Calculated properties

Br4ORbV in C2, No. 5, neutral hydrogen interstitial (H_i), cell size N_atoms = 28 / HSE06+D3(BJ) (remark: doubtful: differences from other cells or methods may come from unequal k-meshes, smearings or other settings) / largest on-site spin moment 0.855 μB
Ce2O2S(11-20) slab in P-3m1, No. 164, 5.9 Å thick layer / HSE06 / largest on-site spin moment 0.909 μB
GaMoO3(001) slab in C2/c, No. 15, 7.8 Å thick layer / HSE06 (remark: not the ground state; doubtful) / largest on-site spin moment 2.504 μB
iron dititanate(001) slab in Cmcm, No. 63, 10.0 Å thick layer / HISS / largest on-site spin moment 3.510 μB
CaCoF4(001) slab in I41/a, No. 88, 10.9 Å thick layer / LDA / largest on-site spin moment 2.730 μB
O4VW(110) slab in I41md, No. 109, 4.7 Å thick layer / PBEsol / largest on-site spin moment 0.983 μB
F6GaNiTl(11-20) slab in P312, No. 149, 7.8 Å thick layer / HSE06 / largest on-site spin moment 1.800 μB
gadolinium oxide, (11-20)-oriented film, thickness ≈ 7 Å / HISS / largest on-site spin moment 6.904 μB
SmBi2O4Br in P4/mmm / HISS / largest on-site spin moment 4.952 μB
NiFe, (110) film, about 10 Å thick ({110} on the underlying cubic axes), with Mn for the outermost Fe / HSE06 / largest on-site spin moment 4.181 μB
F6ReZn in R-3, No. 148 / r2SCAN / largest on-site spin moment 1.787 μB
monoclinic BaIrO3 in C2/m / HSE06 / largest on-site spin moment 0.681 μB